Calculations on a 2D form of ordered Mo0.5W0.5Te2 (isotropic in-plane strain of +0.75%) with HSE06@PBE yield an electron affinity χ of 3.25 eV. Calculations on a 2D form of MoTe2 with DFT (LDA) yield an electron affinity χ of 3.91 eV.